1. bare Ru(0001), C atom (in C2H3O; bonded to 3 H and C) of reacted MeCHO (split into C2H3O (on Ru) and H (on Ru)), coverage 0.99 per nm²: r2SCAN on r2SCAN+rVV10 geometries (remark: other products may be lower) C Bader charge (ground state) -0.03 e, QTAIM charge of C in the presence of the core hole, including the hole's charge -1.13 e, change in adsorbate Bader electron population from the ground state to the core-hole state (overestimates electron transfer) 0.58